| crystal | system | functional | remark | oxygen-17 quadrupolar coupling C_Q [MHz] | ηQ |
|---|---|---|---|---|---|
| low-density amorphous InGaZnO4 (5.24 g/cm³) | O atom (bonded to 2 In and 2 Ga; 3.15 Å from the defect) at an O vacancy holding two H (charge +2; as one H on metal and a hydroxyl; the missing O was bonded to 2 Ga and 1 Zn; nearest metals Ga at 1.9 Å, Ga at 1.9 Å, Zn at 2.6 Å, In at 3.6 Å and Ga at 3.8 Å) | r2SCAN meta-GGA | such values missed their lab check; a learned potential made the glass | 3.31 | 0.86 |